Simulation summary

compound; system; method; remark; result
interstitial H in loosely packed, low-density amorphous InGaZnO4 (4.75 g/cm³); EF at CBM, ½H2 as reference state, 168-atom structure no. 1; HISS; "a learned potential made the glass; the activation energy is too high, to judge by measurements"; ΔEf(min) + ΔEm(long-range) for charge state +1 0.80 eV
a-SiO2 with an OH site density of 4.1 sites/nm²; reaction O-H* + RuCpEt(CO)2 → O-RuEt(CO)2* + CpH (RuCpEt(CO)2 = dicarbonyl(cyclopentadienyl)(ethyl)ruthenium), in-plane cell area 1.45 nm²; rev-vdW-DF2//r²SCAN+rVV10; "not checked against measurements; one patch of a glass that a learned potential made; the reference surface relaxed to a lower form; the slab has a lower form"; "reaction energy to the adsorbed products, relative to the separated reactants 0.20 eV; E(separated products) − E(separated reactants) 1.02 eV; net reaction energy with reactants and products at infinite separation and the surface annealed 0.84 eV; E_des of the gaseous product 0.82 eV"